Calculated properties

compound  system  method  remark  result
OH-terminated α-cristobalite SiO2(101) bearing 4.9 single Si–OH groups per square nanometer  N atom (in C12H34HfN4; bonded to H, 2 C and Hf; donating an H bond to O; N-C 1.48 Å, N-Hf 2.30 Å) of reacted Hf(NEtMe)4 (turned into C12H34HfN4 (with H2 from the slab, on O)), coverage 0.61 per nm²  PBEsol ΔSCF on r2SCAN+rVV10 geometries  its lab check passed, but had no case like this; other products may be lower  binding energy E_b of the nitrogen 1s level with respect to the vacuum level of the surface without adsorbates (calibrated to one measured line) 405.11 eV
hydroxylated α-Al2O3(0001), with 15.3 bridging OH per nm²  N atom (in C6H16HfN2; bonded to 2 C and Hf; accepting an H bond from O; one of 2 alike) of the adsorbed product of the step O-H* + O-Hf(NEtMe)3* → (O)2Hf(NEtMe)2* + HNEtMe (earlier: Hf(NEtMe)4 binds at O-H and loses NEtMe as HNEtMe), coverage 0.73 per nm²  r2SCAN ΔSCF on r2SCAN+rVV10 geometries  its lab check passed, but had no case like this; the product may have lower forms  binding energy E_b of the nitrogen 1s level with respect to the vacuum level of the surface without adsorbates (calibrated to one measured line) 401.51 eV
Ru(0001) surface with a 1/4 ML p(2×2) oxygen adlayer in hcp hollow sites  N atom (bonded to H and 2 C, and to Ru of the surface) of intact adsorbed HNMe2, coverage 0.99 per nm²  r2SCAN ΔSCF on r2SCAN+rVV10 geometries  its lab check passed, but had no case like this  N 1s core-level binding energy (CLBE, Fermi-level reference, aligned to one measured peak) 399.75 eV
(0001) surface of β-Si3N4 with NH2 and NH coverages of 6.0 and 6.0 nm⁻²  surface N atom (bonded to 2 H and Si, and to Hf of the adsorbate; 0.2 Å above the adsorbate-free surface's top heavy atom) beside the adsorbed product of the step N-H* + Hf(OtBu)4 → N-Hf(OtBu)3* + tBuOH, coverage 0.67 per nm²  PBEsol ΔSCF on r2SCAN+rVV10 geometries  its lab check passed, but had no case like this; the product may have lower forms  binding energy E_b of the nitrogen 1s level with respect to the vacuum level of the surface without adsorbates (calibrated to one measured line) 402.61 eV; XPS chemical shift of N 1s from the substrate component 2.06 eV